{"compound": "an intermediate of the gas-phase ligand exchange ZnCl2 + BH3 → ZnHCl + BH2Cl", "system": "singlet, with both the old and the new bonds", "method": "ωB97M-V//ωB97X-D3(BJ)", "remark": "not checked against measurements", "enthalpy relative to the separated reactants at 298 K [kJ mol⁻¹]": -57.5}
{"compound": "β-ZrF4(100) with one added ZrF4 unit", "system": "reaction Zr* + 4 F* + CH4(g) → ZrF3(CH3)(g) + HF(g) at the added Zr atom (originally bonded to 6 F), 1.54 nm² cell", "method": "HSE06-D3(BJ)//r2SCAN+rVV10", "remark": "r2SCAN+rVV10 missed its lab check on which materials etch", "overall reaction energy, normalized per atom removed [eV]": 3.89}
{"compound": "gaseous MoO2Cl(NEtMe)", "system": "name: chloro(ethylmethylamido)dioxomolybdenum", "method": "ωB97X-D3(BJ)", "zero-point vibrational energy (ZPVE) [eV]": 3.261}
{"compound": "breakdown of CH2C already adsorbed on rhodium (211) into CH2* and adsorbed C", "method": "harmonic transition-state theory on optB88-vdW//rev-vdW-DF2", "remark": "the same calculation in rev-vdW-DF2 missed its lab check on barriers", "base-10 logarithm of the forward reaction rate constant in s⁻¹ at 200 °C": -1.0, "base-10 logarithm of the forward reaction rate constant in s⁻¹ at 300 °C": 1.5, "base-10 logarithm of the forward reaction rate constant in s⁻¹ at 400 °C": 3.2, "log10(k_rev/s⁻¹) at 300 °C, per site at unit coverages": 1.3}
{"compound": "second transition state in the aqueous cleavage of the Si-O bond of Si(OSiH3)F2-OSiH3 (a cluster model of SiO2) by NH2OH (by its O)", "system": "3 further explicit waters, etchant at 1 mol/L, associative path; at this point: Si-O forms", "method": "B3LYP-D4/C-PCM", "d(Si–O) for the bond to the leaving group [Å]": 1.676, "magnitude of the imaginary vibrational frequency [cm^-1]": 42, "d(Si–O) of the forming bond [Å]": 2.795, "angle between the forming bond and the leaving-group bond [°]": 176}
{"compound": "W segregated at the Σ5 (210)[001] symmetric tilt grain boundary in fcc Ir", "system": "0.83 nm² per solute atom", "method": "RPBE", "remark": "only its sign in r2SCAN was checked against measurements; the fracture surfaces are metastable", "free-surface minus interface segregation energy per solute atom (Rice-Wang, negative = embrittling), with the most stable site on either fracture surface [eV]": -0.12}
{"compound": "oxidation of the Ge–H bond in the Ge cluster model GeH(GeH3)F-H by H2O2 in aqueous solution", "system": "with 3 extra explicit solvent waters and 1 molar etchant, an alternative (concerted oxidation) to the lowest-lying pathway found", "method": "PBE0-D3(BJ)/SMD//B3LYP-D4", "remark": "this method missed its lab check; ωB97M-V's barriers for Ge and SiGe are far above those from measured etch rates", "Gibbs free energy of activation ΔG‡ at 25 °C for the greatest climb from the reactants or any previously reached minimum [kJ mol⁻¹]": 137.1}
{"compound": "a-In–Ga–Zn–O with cation ratio In:Ga:Zn = 1:1:2", "system": "Zn atom (bonded to 4 O; 3.78 Å from the defect) at an O vacancy (charge 0; the missing O was bonded to 1 In, 1 Ga and 2 Zn; nearest metals Ga at 1.7 Å, Zn at 1.7 Å, In at 1.8 Å, Zn at 2.3 Å and In at 3.4 Å)", "method": "r²SCAN", "remark": "not checked against measurements; a learned potential made the glass; with the core hole its sign may differ", "ΔEB(Zn 1s, initial state) with respect to the pristine-film Zn average [eV]": 0.25, "initial-state Zn 1s core-level binding energy shift relative to the same atom in the defect-free structure [eV]": 0.01}